The band of the Ru-C stretch of CH bonded to two C and Ru (mixed with the skeletal bend at CH bonded to two C and Ru; the lower in wavenumber of 2 such; one mode per cell) at the reacting site after the step Ru(chd)(CO)3 → Ru(chd)(CO)2* + CO (chd = 1,3-cyclohexadiene) on hydroxylated α-Al2O3(0001), with 15.3 bridging OH per nm² (1.4 nm² cell) was studied in rev-vdW-DF2 (remark: the product may have lower forms), where its average bond length for the stretching mode equals 2.209 Å. Within DFT (PBEsol), the band of the C-C stretch of CH3 bonded to C (mixed with the symmetric N-C stretch of CH2 bonded to C and N; rock of CH3 bonded to C; the 2nd highest in wavenumber of 3 such; one mode per cell) at the reacting site after the step O-H* + SiMe3(NEt2) → O-SiMe2(NEt2)* + CH4 on hydroxylated α-cristobalite SiO₂(101) (single silanols, 4.9 OH/nm²) (cell area 1.6 nm²) (remark: the product may have lower forms) is found to have an average bond length for the stretching mode of 1.518 Å. The band of the symmetric Ge-Si stretch of Si bonded to two Cl and two Ge (mixed with the symmetric Si-Cl stretch of Cl bonded to Si; one mode per cell) at the reacting site after the step SiCl2(g) → SiCl2* (at the two atoms of one dimer (bare Ge and bare Ge)) on (2×1) Si(001) with H termination everywhere else (cell area 2.4 nm²) was studied in DFT (PBEsol) (remark: the product may have lower forms), where its average bond length for the stretching mode equals 2.352 Å. Within r2SCAN+rVV10, the band of the antisymmetric Hf-Cl stretch of Cl bonded to Hf (2 modes per cell) at the reacting site after the step O-H* + HfCl4 → O-HfCl3* + HCl on β-Si₃N₄(0001) surface terminated with 6.0 OH and 6.0 NH per nm² (cell area 1.5 nm²) (remark: the product may have lower forms) is found to have an average bond length for the stretching mode of 2.313 Å and a Cartesian force constant of the bonded pair projected onto the bond axis of 15.9 eV/Å². Within r2SCAN+rVV10, the band of the symmetric C-H stretch of CH3 bonded to N (the higher in wavenumber of 2 such; 2 modes per cell) at the reacting site after the step SiMe2(NMe2)2 → SiMe2(NMe2)* + NMe2* on bare monoclinic HfO₂ (1̄11) slab (cell area 1.3 nm²) (remark: the product may have lower forms) is found to have an average bond length for the stretching mode of 1.097 Å and a Cartesian force constant of the bonded pair projected onto the bond axis of 28.8 eV/Å². The band of the Hf-N stretch of N bonded to two C and Hf (mixed with the rock of CH3 bonded to N; one mode per cell) at the reacting site after the step Hf(NMe2)4 → Hf(NMe2)3* + NMe2* on adsorbate-free Ir(111) (cell area 1.0 nm²) was studied in rev-vdW-DF2 (remark: the product may have lower forms), where its average bond length for the stretching mode equals 2.061 Å. Within DFT (PBEsol), the band of the O-H stretch of weakly hydrogen-bonded OH bonded to Ga (one mode per cell) at the reacting site after the step O-H* + MoO2Cl2 → O-MoO2Cl* + HCl on OH/H-terminated GaAs(110) (one OH on each surface Ga, one H on each surface As) (cell area 1.4 nm²) (remark: the product may have lower forms) is found to have an average bond length for the stretching mode of 0.986 Å. Within r2SCAN+rVV10, the band of the C-O stretch of O bonded to C and two Mo (the highest in wavenumber of 3 such; one mode per cell) at the reacting site after the step Ru(dmbd)(CO)3 → Ru(dmbd)(CO)2* + CO* (dmbd = 2,3-dimethylbutadiene) on bare Mo(110) (1.1 nm² cell) (remark: the product may have lower forms) is found to have an average bond length for the stretching mode of 1.276 Å and a Cartesian force constant of the bonded pair projected onto the bond axis of 40.6 eV/Å². Within DFT (PBEsol), the band of the antisymmetric Rh-O stretch of O bonded to three Rh (2 modes per cell) at the reacting site after the step OMe* → O* + CH3* (earlier: OMe is adsorbed alone) on bare Rh(111) (1.0 nm² cell) (remark: the product may have lower forms) is found to have an average bond length for the stretching mode of 1.985 Å. Within r2SCAN+rVV10, the band of the O-H stretch of OH bonded to Ga and In (one mode per cell) at the reacting site before the step O-H* + O-AlMe2* → (O)2AlMe* + CH4 (earlier: AlMe3 monomer binds at O-H and loses Me as CH4) on amorphous InGaZnO4 with 6.9 OH per nm² (1.2 nm² cell) (remark: one small patch, and a learned potential made the glass) is found to have an average bond length for the stretching mode of 0.962 Å.